orthorhombic Ca-Ni-Ga compound CaNiGa4(001) in #51, 20.5 Å thick; PBEsol; N(E) within ~0.2 eV of E_F 0.291 states/eV per atom
tetragonal Sr-Y-Ga compound SrYGa in #129, neutral Y_Ga, 24-atom simulation cell; r2SCAN; N(E) within ~0.4 eV of E_F 0.679 states/eV per atom
orthorhombic Cu-In-Sn compound Cu2InSn(100) in #59, 8.1 Å thick; PBEsol; calculated bandgap 0.00 eV
tetragonal LaPdSi (lanthanum palladium silicide) in #109, (100) surface plane, 8.5 Å thick; HSE06; calculated bandgap 0.00 eV
trigonal MgPb2Se3 (magnesium lead selenide) in #164, (10-10) surface plane, 10.8 Å thick; HSE12; electron affinity (EA) 3.53 eV
hexagonal Ta2VN3 (tantalum vanadium nitride) in #187, O_N (next to 6 Ta), substituted fraction x = 1/12; r2SCAN; N(E) within ~0.4 eV of E_F 0.158 states/eV per atom
cubic La2Zr2O7 (lanthanum zirconium oxide) in #227, Sc_La, substituted fraction x = 1/8; MACE-MPA-0 (machine-learned potential); substitutional energy 0.86 eV
orthorhombic Cd6S5Se in #47, As_S (site 3 of 3), substituted fraction x = 1/20; r2SCAN; a 3.885 Å; lattice constant b 5.505 Å; length of lattice vector c 11.69 Å; average distance from the dopant site to its 6 nearest neighbors 2.776 Å; change in average atomic volume 0.520 %
orthorhombic BaSO4 in #62; HSE06; calculated bandgap 8.06 eV
Al6C3N2 in R-3m; B3LYP; calculated energy separation between the highest filled and lowest empty states 1.042 eV
trigonal Lu-Pt-Sn compound LuPtSn in #157, neutral Sn_Pt (next to 3 Lu and 6 Sn), 27-atom simulation cell; PBEsol; N(E) within ~0.4 eV of E_F 0.316 states/eV per atom
tetragonal LiCaAs (lithium calcium arsenide) in #129, neutral Ca_Li, 24-atom host supercell, chemical potentials taken from the elemental phases; HSE06 (remark: doubtful: it includes the strain energy of another functional's geometry); E_form 2.15 eV